DFT results

r²SCAN+rVV10 predicts that FeH(OH)F₂·H₂O (C2/m, No. 12) has a volume of 8.8 A^3/atom.